- trigonal Hf3Sn2S7Se3 in P3m1, #156, Sb dopant on a Se site (site 3 of 3), 1 out of 9: HSE06+D3(BJ) (remark: doubtful: it includes the strain energy of another functional's geometry) substitution energy E_sub 2.0 eV
- trigonal Nb4Mo5 in P-3m1, #164, Ta dopant on a Nb site (next to 8 Mo and 6 Nb), 1 out of 16: MACE-MPA-0 (machine-learned potential) substitution energy E_sub -0.2 eV
- tetragonal WZnAl2 in I-4m2, #119, Zr dopant on a W site, 1 out of 9: DFT (PBEsol) substitution energy E_sub -0.6 eV
- orthorhombic NiCuSn2 in Pmma, #51, Zn dopant on a Ni site, 1 out of 8: hybrid DFT (HSE06) (remark: doubtful: it includes the strain energy of another functional's geometry) substitution energy E_sub 0.8 eV